Computed values

When the dissociation of C₂H₂* into CHC* and H* on the Si-terminated TiSi(210) surface (lattice parameters b < c < a) is calculated with RPBE//rev-vdW-DF2, the energy barrier for the surface reaction from the adsorbed initial state is 1.40 eV and the transition-state energy relative to the gas-phase reactant is -0.39 eV.
We ran optB88-vdW//rev-vdW-DF2 on the dissociation step *CHCC → *CH + *C2 on the (110) facet of W (remark: the same calculation in rev-vdW-DF2 missed its lab check) and found that its energy barrier for the surface reaction from the adsorbed initial state is 0.33 eV.
When the surface dissociation step SiH₂Cl* + * → SiH₂* + Cl* on Ni/Si-terminated NiSi(111) is calculated with r²SCAN+rVV10//rev-vdW-DF2 (remark: the same calculation in rev-vdW-DF2 missed its lab check), the energy barrier for the surface reaction from the adsorbed initial state is 0.36 eV.
We ran r²SCAN+rVV10//rev-vdW-DF2 on the reaction CH2CH* → CH2* + CH* on Si-terminated ZrSi2(021) (axes c < a < b) (remark: the same calculation in rev-vdW-DF2 missed its lab check) and found that its energy barrier for the surface reaction from the adsorbed initial state is 1.00 eV.
When the reaction HCOOH* → CHOH* + O* on Ru(0001) precovered with 5.9 CO per nm² (1.02 nm² cell) is calculated with optB88-vdW//rev-vdW-DF2 (remark: the same calculation in rev-vdW-DF2 missed its lab check on clean surfaces' barriers), the energy barrier for the surface reaction from the adsorbed initial state is 0.91 eV and the transition-state destabilization relative to the clean surface, both energies referenced to the gas (positive = less stable) is 0.21 eV.
When loss of chlorine to the surface, cyclo[CH(SiCl₃)CHCHCHCH]* → cyclo[CH(SiCl₂)CHCHCHCH]* + Cl*, on Si-terminated C54-TiSi₂(111) is calculated with RPBE//rev-vdW-DF2 (remark: the reactant is unbound in this method, so this means little), the energy barrier for the surface reaction from the adsorbed initial state is 0.91 eV.
When the dissociation of NH₃* into NH₂* and H* on the Si-terminated HfSi(210) surface (lattice parameters b < c < a) is calculated with RPBE//rev-vdW-DF2, the energy barrier for the surface reaction from the adsorbed initial state is 1.27 eV and the transition-state energy relative to the gas-phase reactant is 0.38 eV.
We ran rev-vdW-DF2 on the reaction SiI(CH3)3* → Si(CH3)3* + I* on Mo(110) (remark: this method missed its lab check) and found that its energy barrier for the surface reaction from the adsorbed initial state is 0.15 eV and its transition-state energy relative to the gas-phase reactant is -0.98 eV.